SrOs₂RhIrB₄ (100) (space group P2) was studied in DFT-r2SCAN, where its work function equals 3.14 eV.
The (110) facet of hafnium zirconium aluminum silicide HfZrAlSi (space group Amm2) was studied in DFT-PBEsol, where its work function equals 4.33 eV.
Within DFT-r2SCAN, intermetallic Co₂CdIn₅ (011) (space group Cccm) is found to have a work function of 4.04 eV.
The (107) surface of Co2Pt3 (space group I4/mmm) was studied in DFT-r2SCAN, where its work function equals 5.11 eV.
The (011) surface of NaIn2S3 (space group Immm) was studied in r2SCAN+rVV10, where its work function equals 4.86 eV.
intermetallic YZrRh (001) (space group Pnma) was studied in DFT-PBEsol, where its work function equals 3.03 eV.
Within DFT-PBEsol, the (211) facet of actinium indium germanide Ac₂InGe₂ (space group P4/mbm) is found to have a work function of 3.31 eV.
Within DFT-r2SCAN, Hf₄Si₃AsTe₄ (001) (space group P2₁/m) is found to have a work function of 4.66 eV.
The (310) facet of magnesium niobium silicide MgNb₂Si₂ (space group P4/mbm) was studied in DFT-r2SCAN, where its work function equals 3.99 eV.
Within DFT-r2SCAN, CaY₃O₂N₂ (011̄8) (space group R3̄m) is found to have a work function of 2.47 eV.
intermetallic LiMg₂Ag (110) (space group Fm3̄m) was studied in DFT-r2SCAN, where its work function equals 3.93 eV.
The (112̄0) facet of copper ditelluride (CuTe₂) (space group P3̄m1) was studied in r2SCAN+rVV10, where its work function equals 4.82 eV.
Within DFT-r2SCAN, CuAsSe (011) (space group Pnma) is found to have a work function of 5.11 eV.
intermetallic LiScAl₂ (111) (space group P4/mmm) was studied in r2SCAN+rVV10, where its work function equals 3.77 eV.
Within DFT-r2SCAN, the (210) facet of zirconium telluride Zr₅Te₄ (space group I4/m) is found to have a work function of 3.51 eV.
Within DFT-r2SCAN, intermetallic Li₃Cu₂Zn₄ (011̄3) (space group P3̄m1) is found to have a work function of 3.98 eV.
intermetallic Ta₃Ru (102) (space group P4/mmm) was studied in DFT-r2SCAN, where its work function equals 4.62 eV.
Within DFT-r2SCAN, Sc₅GeSe₅ (101) (space group C2/m) is found to have a work function of 3.82 eV.
Within DFT-r2SCAN, the (111) facet of tantalum tungsten boride Ta₅W₄B₂ (space group Pmmn) is found to have a work function of 4.73 eV.
The (10-10) surface of TiTaN2 (space group P63/mmc) was studied in DFT-r2SCAN, where its work function equals 3.64 eV.
The (011̄5) facet of calcium scandium oxide CaSc₃O₄ (space group R3̄m) was studied in DFT-r2SCAN, where its work function equals 3.11 eV.
The (111̄) facet of barium palladium antimonide BaPd₅Sb₄ (space group C2/m) was studied in DFT-r2SCAN, where its work function equals 3.72 eV.
Within DFT-r2SCAN, intermetallic Fe₂CoNi (101) (space group P4/mmm) is found to have a work function of 4.28 eV.
The (211) surface of ScGe3 (space group Pm-3m) was studied in DFT-r2SCAN, where its work function equals 4.03 eV.